Computed values

Within HSE06 on r²SCAN geometries, an H atom (of a hydroxyl; nearest O at 0.981 and 1.78 Å; its O has In at 2.18 Å (which has 6 O), In at 2.19 Å (6 O)) at interstitial H (charge +1; as a hydroxyl; nearest metals In at 2.7 Å, In at 2.7 Å, In at 2.7 Å, Ga at 3.0 Å and In at 3.3 Å) in amorphous In-Ga oxide (In:Ga = 1:1) (remark: such values missed their lab check, which had only other elements; a learned potential made the glass) is found to have a ²H quadrupole coupling constant C_Q of 0.247 MHz and an asymmetry parameter of the nuclear quadrupole interaction of 0.01.

Within HSE06 on r²SCAN geometries, an H atom (of a hydroxyl; nearest O at 0.984 and 1.95 Å; its O has In at 2.12 Å (which has 6 O), In at 2.20 Å (6 O), In at 2.38 Å (6 O)) at interstitial H (charge +1; as a hydroxyl; nearest metals In at 2.7 Å, In at 2.7 Å, In at 2.8 Å, In at 3.0 Å and In at 3.1 Å) in amorphous InGaZnO_x (In/Ga/Zn molar ratio 4/1/1) (remark: such values missed their lab check, which had only other elements; a learned potential made the glass; the structure isn't a minimum in HSE06; includes a lasting rearrangement of the glass) is found to have a ²H quadrupole coupling constant C_Q of 0.237 MHz and an asymmetry parameter of the nuclear quadrupole interaction of 0.03.